{"compound": "HCOO adsorbed on Ir(111) precovered with 1.9 acac per nm²", "system": "1.61 nm² cell, acac: acetylacetonate", "method": "optB88-vdW//rev-vdW-DF2", "remark": "the same calculation in rev-vdW-DF2 missed its lab check on clean surfaces; the clean surface's cell may differ in width", "change in adsorption energy relative to the clean surface (positive = weaker binding) [eV]": -0.12}